Computed values

| crystal | space group | method | remark | highest optical phonon frequency at Γ [1/cm] |
|---|---|---|---|---|
| LaCaNaI6 | P312, No. 149 | PET-OMat-S+D3(BJ) (machine-learned potential) | without LO-TO splitting | 162 |